Crystal	Space group	Functional	Atomic volume [Å³ per atom]
Ag6Ge2SiS9	Cc	r2SCAN+rVV10	20.7
Ta3C2	P63mc	DFT (r2SCAN)	12.8
La2BiO2	I4/mmm	r2SCAN+rVV10	23.3
HfNiGe	Pnma	DFT (r2SCAN)	15.1